DFT results

PBEsol+DMFT predicts that a (100)-oriented ZrMoN surface (P4/nmm, No. 129) (4.8 Å thick) has a largest lasting moment of a d shell in the paramagnet of 0.294 μB, a largest instantaneous moment of a d shell of 1.822 μB and a mass enhancement of the quasiparticles of 1.125. PBEsol gives a (10-10)-oriented Mn2Fe3Al4 surface (P-3m1, No. 164) (7.1 Å thick) a surface energy of 2.32 J/m². HSE06 predicts that a (010)-oriented In2MnZr2S6 surface (C2/m, No. 12) (16.3 Å thick) (remark: not the ground state) has a largest spin moment on one atom of 4.534 μB. r²SCAN predicts that HfTiTaFe (Fmmm, No. 69) has a density of states within about 0.4 eV of the Fermi level of 1.004 states/eV per atom, a spin polarisation near the Fermi level of -6.27 %, a largest spin moment on one atom of 1.371 μB and an energy of mixing from Ti2TaFe and Hf2TaFe in the I4/mmm structure of 12.30 meV/atom. HSE06 gives a neutral Va_Ge center in La3CoGa3Ge2 (P31m, No. 157) (27-atom host supercell) a density of states within about 0.4 eV of the Fermi level of 0.377 states/eV per atom, a spin polarisation near the Fermi level of 6.62 %, a net spin moment of the cell of 4.171 μB and a largest spin moment on one atom of 1.722 μB. HSE06 gives a vanadium atom occupying a Ge lattice site in stannite Cu2ZnGeS4 (1 of 4 replaced) a calculated gap between filled and empty levels of 0.933 eV, a net spin moment of the cell of 1 μB and a largest spin moment on one atom of 1.210 μB. LDA gives a neutral Ga vacancy (site 2 of 3) in In4Ga3AlP8 (Pm) (32-atom cell, from the pure elements) (remark: doubtful: it includes the strain energy of another functional's geometry) a formation energy of 4.20 eV. PBEsol predicts that Y2Sc6Sb7As (Imm2, No. 44) has a volume of 24.9 Å³ per atom.